First-principles data

Within DFT (LDA), a 2D sheet of molybdenum diselenide is found to have an ionization potential of 5.6 eV.
Within DFT-HSE06, the (110) surface of AlSb (F-43m) (10.9 Å film) is found to have an ionization potential of 5.3 eV. Experiment gives it an ionisation energy of 5.15 eV (single crystal, (110) face, photoelectric threshold).
A (010)-oriented surface of monoclinic ordered SrHf0.5Zr0.5N2 (C2/m) (8.3 Å slab) was studied in DFT (LDA), where its ionization potential equals 2.3 eV.
Within DFT (LDA), a 2D sheet of monoclinic ordered SnS0.5Se1.5 (Pc) (2 ML) (remark: doubtful) is found to have an ionization potential of 6.2 eV.
A (11-20)-oriented surface of wurtzite gallium(III) arsenide (P63mc) (8.0 Å slab) was studied in DFT-PBEsol, where its ionization potential equals 5.2 eV. When GaAs (F-43m) is measured, the ionisation energy is 5.4 eV.
Within DFT-r2SCAN, a (010)-oriented surface of monoclinic ordered GeS0.5Te0.5 (Cm) (6.0 Å slab) is found to have an ionization potential of 5.2 eV.
A (110)-oriented surface of indium(III) antimonide-I (9.4 Å slab) was studied in DFT-r2SCAN, where its ionization potential equals 4.8 eV. Measurements on the (110) surface of InSb (F-43m) find an ionisation energy of 4.84 eV (single crystal, (110) face, 1x1 surface).
A (100) film of Mg3Zn2O5 (about 13 Å thick ({211} on the underlying cubic axes), with Sn for the outermost Zn) was studied in DFT-r2SCAN, where its ionization potential equals 5.2 eV.
A (11-20)-oriented surface of trigonal MgBeO2 (magnesium beryllium oxide) (P3m1) (7.5 Å slab) was studied in DFT (LDA), where its ionization potential equals 5.6 eV.
Within DFT-r2SCAN, the (11-20) surface of CdZnSe2 (R3m) (10.3 Å film) is found to have an ionization potential of 5.9 eV.
The (11-20) surface of Ga2AlAs3 (P3m1) (10.1 Å film) was studied in DFT (LDA), where its ionization potential equals 5.1 eV.
Within DFT-PBE, the (100) surface of Ga2PSb (Pmn21) (8.3 Å film) is found to have an ionization potential of 5.1 eV.